DFT results

GeO₄Zn₂ (No. 65) | PBEsol | calculated E_gap: 1.05 eV; vs lab value: GeO4Zn2 (R-3): band gap = 4.9 eV (300 K)
LuIr2B2N (I4/mmm) | HISS | calculated E_gap: 0.00 eV